{"formula": "V4Ga2CN", "sg": "P-3m1", "xc": "r2SCAN", "interband ε2 at 3 eV": 19, "interband ε2 at 5 eV": 15}